{"formula": "ZnMg2O3", "sg": "Immm, no. 71", "xc": "PBE0@PBE", "computed min. direct gap [eV]": 5.626}
{"formula": "tetragonal silicon disulfide", "xc": "HSE06@PBE", "computed min. direct gap [eV]": 4.429}